DFT results

amorphous InGaZnO4, O atom (bonded to 3 In and 1 Ga; 3.54 Å from the defect) at interstitial H (charge +1; as a hydroxyl; nearest metals Zn at 2.3 Å, Zn at 2.4 Å, Zn at 2.5 Å, In at 2.5 Å and In at 2.7 Å) by r²SCAN (remark: not checked against measurements; a learned potential made the glass; without the cell's charged background, about 0.2 eV higher per unit of positive charge; with the core hole its sign may differ) -> initial-state contribution to the O 1s binding energy shift from the average over O atoms in the defect-free film -0.14 eV, initial-state O 1s core-level shift (CLS) from the same atom's binding energy in the pristine structure -0.01 eV